DFT results

According to r2SCAN+U, CrFeMgO4 (P4122) has a per-atom electron population of the occupied Fe(3d) states of 5.6, an occupied Fe 3d band center relative to the valence band maximum of -6.25 eV, a per-atom electron population of the occupied Cr(3d) states of 4.1, an occupied Cr 3d band center relative to the valence band maximum of -2.24 eV, a per-atom electron population of the occupied O(2p) states of 5.2 and an occupied O 2p band center relative to the valence band maximum of -3.50 eV. At the r²SCAN level, Sc2Ru5ZnB2 (P4/mbm) shows a per-atom electron population of the occupied B(2p) states of 2.4 and a band center ε_2p − E_F of occupied B states of -3.87 eV. According to r2SCAN+rVV10, La3PSe2 (C2/c) has a per-atom electron population of the occupied La(5d) states of 2.0, a per-atom electron population of the occupied La(4f) states of 0.2, a band center ε_4f − E_F of occupied La states of -2.42 eV, a per-atom electron population of the occupied P(3p) states of 3.8, a band center ε_3p − E_F of occupied P states of -2.75 eV and a per-atom electron population of the occupied Se(4p) states of 4.5. At the r²SCAN level, NpMnLi2S4 (P2/m) shows a per-atom electron population of the occupied Mn(3d) states of 5.3, an occupied Mn 3d band center relative to the valence band maximum of -2.86 eV, a per-atom electron population of the occupied Np(6d) states of 2.4, a per-atom electron population of the occupied Np(5f) states of 3.9, an occupied Np 5f band center relative to the valence band maximum of -1.21 eV and a per-atom electron population of the occupied S(3p) states of 4.8.